DFT results

α-cristobalite SiO$_2$(101) with a single-silanol surface concentration of 4.9 × 10¹⁴ cm⁻², reaction O-Y(C5H5)2* + H2O → O-Y(C5H5)(OH)* + CpH (co-reactant's ligand exchange; following O-H* + YCp3 → O-Y(C5H5)2* + CpH; the grafted Y is bonded to one O and one OH of the surface), 1.63 nm² supercell by rev-vdW-DF2//r2SCAN+rVV10 (remark: not checked against measurements; includes a rearrangement of the surface) → reactant adsorption energy (negative if bound) -0.93 eV